First-principles data

* CH$_3$CH$_2$CH$_2$C adsorbed on the Ru(10-15) surface: optB88-vdW//rev-vdW-DF2 (remark: the same calculation in rev-vdW-DF2 missed its lab check) formation energy (against CH4(g) and H2(g)) 1.97 eV
* interstitial O$_2$ molecule in amorphous In-Ga-Zn oxide (In:Ga:Zn = 3:1:1), site beside a cavity, triplet O$_2$ when q = 0, no metal–O bond at either end, n-type limit with E$_F$ at the CBM, vs. O$_2$ gas: DFT-r2SCAN (remark: a learned potential made the glass; not checked against measurements, and a related check on crystals missed; without dispersion; one site in one model; in a larger cell the conduction band may take its electrons) formation energy (charge -1) 0.54 eV